Calculated properties

* Sn₄Cu₂NbZr (space group Cm, no. 8), under 4 GPa: DFT-r2SCAN density of states within about 0.4 eV of the Fermi level 0.298 states/eV per atom